DFT results

## α-cristobalite SiO2(101) with 4.9 single silanols per nm², adsorbed product of the step O-SiMe3* + O3 → O-SiMe2(CH2-OOOH)* (earlier: SiMe3(NMe2) binds at O-H and loses NMe2 as HNMe2), coverage 0.61 per nm²
r2SCAN on r2SCAN+rVV10 geometries results
remark: the product may have lower forms
adsorbate-induced VL shift vs. the surface before adsorption: -0.19 eV